BN (P63mc), temperature: 300, grain: 20 by r²SCAN => r2SCAN-BTE phonon thermal conductivity at 300 K, maximised over all directions 133.71 W/(m K), Tr(κ_L)/3 of the isotopically pure material at 300 K (BTE, r2SCAN functional) 77.03 W/(m K), relative weight of four-phonon processes in the scattering of heat-conducting phonons at 300 K (r2SCAN Boltzmann transport) 7.3 %, κ-weighted median phonon MFP (r2SCAN, BTE, 300 K) 309.7 nm, aa component of the lattice thermal conductivity tensor at 300 K (BTE with r2SCAN force constants) 41.98 W/(m K), lattice thermal conductivity along the b axis at 300 K (BTE, r2SCAN) 41.98 W/(m K) [observed: BN (h-BN, P63/mmc): thermal conductivity 602 W/(m K) (in the basal plane, 298 K, trilayer, uncertainty 247)]
Re2SiO6 (P-31m), temperature: 300 by r²SCAN => r2SCAN-BTE phonon thermal conductivity at 300 K, maximised over all directions 60.78 W/(m K), Tr(κ_L)/3 of the isotopically pure material at 300 K (BTE, r2SCAN functional) 59.28 W/(m K), relative weight of four-phonon processes in the scattering of heat-conducting phonons at 300 K (r2SCAN Boltzmann transport) 1.0 %, κ-weighted median phonon MFP (r2SCAN, BTE, 300 K) 239.8 nm, aa component of the lattice thermal conductivity tensor at 300 K (BTE with r2SCAN force constants) 60.78 W/(m K), lattice thermal conductivity along the b axis at 300 K (BTE, r2SCAN) 60.78 W/(m K)
CuAu-ordered CuAlSe2, temperature: 300 by r²SCAN => r2SCAN-BTE phonon thermal conductivity at 300 K, maximised over all directions 8.79 W/(m K), Tr(κ_L)/3 of the isotopically pure material at 300 K (BTE, r2SCAN functional) 8.23 W/(m K), four-phonon contribution to the total scattering rate of heat-carrying phonons at 300 K (r2SCAN) 17 %, κ-weighted median phonon MFP (r2SCAN, BTE, 300 K) 97.6 nm, aa component of the lattice thermal conductivity tensor at 300 K (BTE with r2SCAN force constants) 8.79 W/(m K), lattice thermal conductivity along the b axis at 300 K (BTE, r2SCAN) 8.79 W/(m K)
Mg2AlNbO6 (R3), temperature: 300 by r²SCAN => r2SCAN-BTE phonon thermal conductivity at 300 K, maximised over all directions 8.80 W/(m K), Tr(κ_L)/3 of the isotopically pure material at 300 K (BTE, r2SCAN functional) 8.39 W/(m K), relative weight of four-phonon processes in the scattering of heat-conducting phonons at 300 K (r2SCAN Boltzmann transport) 4.0 %, κ-weighted median phonon MFP (r2SCAN, BTE, 300 K) 54.6 nm, aa component of the lattice thermal conductivity tensor at 300 K (BTE with r2SCAN force constants) 8.80 W/(m K), lattice thermal conductivity along the b axis at 300 K (BTE, r2SCAN) 8.80 W/(m K)
Tl3PbZrTe4I (P21/c) by r2SCAN+rVV10 => r2SCAN-BTE phonon thermal conductivity at 300 K, maximised over all directions 0.58 W/(m K)
La2Hf2O5S2 (I4/mmm) by r²SCAN => r2SCAN-BTE phonon thermal conductivity at 300 K, maximised over all directions 11.90 W/(m K)
SnO2 (Pbca), temperature: 300 by r²SCAN => r2SCAN-BTE phonon thermal conductivity at 300 K, maximised over all directions 20.16 W/(m K), Tr(κ_L)/3 of the isotopically pure material at 300 K (BTE, r2SCAN functional) 19.93 W/(m K), relative weight of four-phonon processes in the scattering of heat-conducting phonons at 300 K (r2SCAN Boltzmann transport) 3.0 %, κ-weighted median phonon MFP (r2SCAN, BTE, 300 K) 86.2 nm, aa component of the lattice thermal conductivity tensor at 300 K (BTE with r2SCAN force constants) 17.99 W/(m K), lattice thermal conductivity along the b axis at 300 K (BTE, r2SCAN) 20.16 W/(m K) [observed: SnO2 (rutile, P42/mnm): thermal conductivity 55 W/(m K) (in the basal plane)]
SrIr2P2 (P3221) by r²SCAN => r2SCAN-BTE phonon thermal conductivity at 300 K, maximised over all directions 9.43 W/(m K)
Ga2SiO5 (P-1), temperature: 300 by r²SCAN => r2SCAN-BTE phonon thermal conductivity at 300 K, maximised over all directions 9.30 W/(m K), Tr(κ_L)/3 of the isotopically pure material at 300 K (BTE, r2SCAN functional) 8.06 W/(m K), relative weight of four-phonon processes in the scattering of heat-conducting phonons at 300 K (r2SCAN Boltzmann transport) 4.4 %, κ-weighted median phonon MFP (r2SCAN, BTE, 300 K) 88.9 nm, aa component of the lattice thermal conductivity tensor at 300 K (BTE with r2SCAN force constants) 7.41 W/(m K), lattice thermal conductivity along the b axis at 300 K (BTE, r2SCAN) 8.45 W/(m K)
BaSm2PdO5 (P4/mbm) by r²SCAN => r2SCAN-BTE phonon thermal conductivity at 300 K, maximised over all directions 3.65 W/(m K)
LaSiAs2P (P21), temperature: 300 by r²SCAN => r2SCAN-BTE phonon thermal conductivity at 300 K, maximised over all directions 6.81 W/(m K), Tr(κ_L)/3 of the isotopically pure material at 300 K (BTE, r2SCAN functional) 4.62 W/(m K), relative weight of four-phonon processes in the scattering of heat-conducting phonons at 300 K (r2SCAN Boltzmann transport) 5.8 %, κ-weighted median phonon MFP (r2SCAN, BTE, 300 K) 33.4 nm, aa component of the lattice thermal conductivity tensor at 300 K (BTE with r2SCAN force constants) 4.26 W/(m K), lattice thermal conductivity along the b axis at 300 K (BTE, r2SCAN) 6.81 W/(m K)
La2MoO6 (I41/acd) by r²SCAN => r2SCAN-BTE phonon thermal conductivity at 300 K, maximised over all directions 3.44 W/(m K)
LaSmCu2O4 (R-3m), temperature: 300 by r²SCAN => r2SCAN-BTE phonon thermal conductivity at 300 K, maximised over all directions 10.97 W/(m K), Tr(κ_L)/3 of the isotopically pure material at 300 K (BTE, r2SCAN functional) 8.61 W/(m K), relative weight of four-phonon processes in the scattering of heat-conducting phonons at 300 K (r2SCAN Boltzmann transport) 15.4 %, κ-weighted median phonon MFP (r2SCAN, BTE, 300 K) 95.3 nm, aa component of the lattice thermal conductivity tensor at 300 K (BTE with r2SCAN force constants) 7.31 W/(m K), lattice thermal conductivity along the b axis at 300 K (BTE, r2SCAN) 7.31 W/(m K)
BeCO3 (P4122), temperature: 300, grain: 20 by r²SCAN => r2SCAN-BTE phonon thermal conductivity at 300 K, maximised over all directions 5.58 W/(m K), Tr(κ_L)/3 of the isotopically pure material at 300 K (BTE, r2SCAN functional) 4.63 W/(m K), relative weight of four-phonon processes in the scattering of heat-conducting phonons at 300 K (r2SCAN Boltzmann transport) 40.7 %, κ-weighted median phonon MFP (r2SCAN, BTE, 300 K) 5.9 nm, aa component of the lattice thermal conductivity tensor at 300 K (BTE with r2SCAN force constants) 5.58 W/(m K), lattice thermal conductivity along the b axis at 300 K (BTE, r2SCAN) 5.58 W/(m K)
LiMgAlF6 (P312), temperature: 300 by r²SCAN => r2SCAN-BTE phonon thermal conductivity at 300 K, maximised over all directions 8.12 W/(m K), Tr(κ_L)/3 of the isotopically pure material at 300 K (BTE, r2SCAN functional) 7.90 W/(m K), relative weight of four-phonon processes in the scattering of heat-conducting phonons at 300 K (r2SCAN Boltzmann transport) 5.0 %, κ-weighted median phonon MFP (r2SCAN, BTE, 300 K) 18.4 nm, aa component of the lattice thermal conductivity tensor at 300 K (BTE with r2SCAN force constants) 7.73 W/(m K), lattice thermal conductivity along the b axis at 300 K (BTE, r2SCAN) 7.73 W/(m K)
Cs2CuNbTe4 (C2) by r²SCAN => r2SCAN-BTE phonon thermal conductivity at 300 K, maximised over all directions 0.88 W/(m K)
LiScS2 (P63mc), temperature: 300, grain: 20 by r2SCAN+rVV10 => r2SCAN-BTE phonon thermal conductivity at 300 K, maximised over all directions 14.45 W/(m K), Tr(κ_L)/3 of the isotopically pure material at 300 K (BTE, r2SCAN functional) 11.64 W/(m K), relative weight of four-phonon processes in the scattering of heat-conducting phonons at 300 K (r2SCAN Boltzmann transport) 7.8 %, κ-weighted median phonon MFP (r2SCAN, BTE, 300 K) 35.6 nm, aa component of the lattice thermal conductivity tensor at 300 K (BTE with r2SCAN force constants) 14.45 W/(m K), lattice thermal conductivity along the b axis at 300 K (BTE, r2SCAN) 14.45 W/(m K)
Y3AgCuAuTe6 (P3), temperature: 300 by r²SCAN => r2SCAN-BTE phonon thermal conductivity at 300 K, maximised over all directions 0.62 W/(m K), Tr(κ_L)/3 of the isotopically pure material at 300 K (BTE, r2SCAN functional) 0.56 W/(m K), relative weight of four-phonon processes in the scattering of heat-conducting phonons at 300 K (r2SCAN Boltzmann transport) 24.0 %, κ-weighted median phonon MFP (r2SCAN, BTE, 300 K) 37.3 nm, aa component of the lattice thermal conductivity tensor at 300 K (BTE with r2SCAN force constants) 0.62 W/(m K), lattice thermal conductivity along the b axis at 300 K (BTE, r2SCAN) 0.62 W/(m K)
Cu2CdGeTeSe3 (Cm) by r2SCAN+rVV10 => r2SCAN-BTE phonon thermal conductivity at 300 K, maximised over all directions 4.03 W/(m K)
GeSi5 (Pmma) by r2SCAN+rVV10 => r2SCAN-BTE phonon thermal conductivity at 300 K, maximised over all directions 69.94 W/(m K)
ordered Ge1.5Si0.5Te3 (R3), temperature: 300 by r2SCAN+rVV10 => r2SCAN-BTE phonon thermal conductivity at 300 K, maximised over all directions 0.71 W/(m K), Tr(κ_L)/3 of the isotopically pure material at 300 K (BTE, r2SCAN functional) 0.60 W/(m K), relative weight of four-phonon processes in the scattering of heat-conducting phonons at 300 K (r2SCAN Boltzmann transport) 20.7 %, κ-weighted median phonon MFP (r2SCAN, BTE, 300 K) 9.1 nm, aa component of the lattice thermal conductivity tensor at 300 K (BTE with r2SCAN force constants) 0.71 W/(m K), lattice thermal conductivity along the b axis at 300 K (BTE, r2SCAN) 0.71 W/(m K)
BeB2O4 (I-4), temperature: 300 by r²SCAN => r2SCAN-BTE phonon thermal conductivity at 300 K, maximised over all directions 175.13 W/(m K), Tr(κ_L)/3 of the isotopically pure material at 300 K (BTE, r2SCAN functional) 152.59 W/(m K), relative weight of four-phonon processes in the scattering of heat-conducting phonons at 300 K (r2SCAN Boltzmann transport) 1.4 %, κ-weighted median phonon MFP (r2SCAN, BTE, 300 K) 140.0 nm, aa component of the lattice thermal conductivity tensor at 300 K (BTE with r2SCAN force constants) 133.72 W/(m K), lattice thermal conductivity along the b axis at 300 K (BTE, r2SCAN) 133.72 W/(m K)
Ag2Te17 (C2), temperature: 300 by r2SCAN+rVV10 => r2SCAN-BTE phonon thermal conductivity at 300 K, maximised over all directions 0.69 W/(m K), Tr(κ_L)/3 of the isotopically pure material at 300 K (BTE, r2SCAN functional) 0.54 W/(m K), relative weight of four-phonon processes in the scattering of heat-conducting phonons at 300 K (r2SCAN Boltzmann transport) 16.5 %, κ-weighted median phonon MFP (r2SCAN, BTE, 300 K) 13.5 nm, aa component of the lattice thermal conductivity tensor at 300 K (BTE with r2SCAN force constants) 0.47 W/(m K), lattice thermal conductivity along the b axis at 300 K (BTE, r2SCAN) 0.44 W/(m K)
ordered In0.5Ga0.5N (I-42d), temperature: 300 by r2SCAN+rVV10 => r2SCAN-BTE phonon thermal conductivity at 300 K, maximised over all directions 65.89 W/(m K), Tr(κ_L)/3 of the isotopically pure material at 300 K (BTE, r2SCAN functional) 67.59 W/(m K), relative weight of four-phonon processes in the scattering of heat-conducting phonons at 300 K (r2SCAN Boltzmann transport) 4.1 %, κ-weighted median phonon MFP (r2SCAN, BTE, 300 K) 217.1 nm, aa component of the lattice thermal conductivity tensor at 300 K (BTE with r2SCAN force constants) 65.89 W/(m K), lattice thermal conductivity along the b axis at 300 K (BTE, r2SCAN) 65.89 W/(m K)